r²SCAN run on PbSiGe6 in #82, +3% biaxial (001) strain at constant perpendicular cell length finished: mean distance to the nearest neighbour = 2.525 Å, shortest distance from Pb to its first shell of neighbours = 2.724 Å, longest distance from Pb to its first shell of neighbours = 2.724 Å